First-principles data

Compound	Space group	Theory	Remark	Mixing enthalpy with respect to Fm-3m Cs2NaAlH6 and Fm-3m K2NaAlH6 [meV atom⁻¹]
CsKNaAlH6	F-43m	GGA-PBE	doubtful: it includes the strain energy of another functional's geometry	9.367